double perovskite Ba2YBiO6 (Fm-3m) | HSE06 | theoretical min. direct gap: 3.86 eV | theoretical band gap in the presence of spin-orbit coupling: 3.90 eV
rhombohedral Ga4HgSb4Te (R3m, No. 160) | HSE06 | theoretical min. direct gap: 0.57 eV | theoretical band gap in the presence of spin-orbit coupling: 0.30 eV
Y3AlO6 (Cmc21) | HSE06 | theoretical min. direct gap: 6.22 eV | theoretical band gap in the presence of spin-orbit coupling: 6.07 eV